First-principles data

LaAuO<sub>3</sub> [P2<sub>1</sub>/m, #11], (1 0 0)-oriented surface, 11.4 Å slab by HSEsol → conduction band minimum below the vacuum level 1.98 eV
Zr<sub>6</sub>PS<sub>9</sub>Te<sub>2</sub>, free-standing 2D crystal, near pair by r2SCAN meta-GGA → conduction band minimum below the vacuum level 4.97 eV
Ga<sub>2</sub>PSb [I-42d, #122], (1 1 0)-oriented surface, 16.3 Å slab by HISS → conduction band minimum below the vacuum level 3.88 eV
LuScO<sub>3</sub> (lutetium scandate) [Pnma, #62], (0 0 1)-oriented surface, 10.6 Å slab by r2SCAN meta-GGA → conduction band minimum below the vacuum level 2.00 eV
HgZnS<sub>2</sub> [R3m, #160], (11-20)-oriented surface, 4.0 Å slab by DFT (PBEsol) → conduction band minimum below the vacuum level 3.99 eV
Ga5PSb4 [Imm2], (100) surface, 8.5 Å film by DFT-LDA → conduction band minimum below the vacuum level 4.23 eV
ZrPbO4 [I41/a], (110) surface, 3.7 Å film by HSE06 hybrid DFT → conduction band minimum below the vacuum level 5.16 eV
CrClBr2 [C2/m], sheet, 2 layers by rev-vdW-DF2 → conduction band minimum below the vacuum level 4.96 eV
AsP [R-3m, #166], free-standing 2D crystal, 1 monolayer by r2SCAN+D3(BJ) (remark: doubtful) → conduction band minimum below the vacuum level 3.70 eV
Sn<sub>4</sub>PtS<sub>9</sub>Se [Cm, #8], free-standing 2D crystal, 2 monolayers by optB86b-vdW (remark: doubtful) → conduction band minimum below the vacuum level 5.22 eV
LiUN<sub>2</sub> [I4<sub>1</sub>/amd, #141], (0 0 1)-oriented surface, 8.3 Å slab by HSE06 hybrid DFT (remark: doubtful) → conduction band minimum below the vacuum level 1.36 eV
NaAlP2Se6 [C2], sheet, 2 layers by HSE12 → conduction band minimum below the vacuum level 3.52 eV